DFT results

## Ga2Si2O7 in P21/c
r2SCAN meta-GGA results
elastic tensor component C44: 76.0 GPa
elastic tensor component C55: 75.8 GPa
elastic tensor component C66: 84.3 GPa
elastic tensor component C15: 34.4 GPa
elastic tensor component C25: 22.3 GPa
elastic tensor component C35: 26.2 GPa

## CaIr in P6_3/mmc, No. 194
r2SCAN meta-GGA results
elastic tensor component C11: 115 GPa
elastic tensor component C12: 45.5 GPa
elastic tensor component C13: 44.0 GPa
elastic tensor component C33: 345 GPa
elastic tensor component C44: 22.0 GPa

## BaAsSe3 in P21/c
r2SCAN+rVV10 results
elastic tensor component C46: -4.5 GPa

## K4Na2Pd(HIO6)2·8H2O in P-1, No. 2
r2SCAN meta-GGA results
elastic tensor component C24: 3.2 GPa
elastic tensor component C25: 2.9 GPa
elastic tensor component C26: -1.8 GPa
elastic tensor component C34: 11.0 GPa
elastic tensor component C35: 0.1 GPa
elastic tensor component C36: 2.3 GPa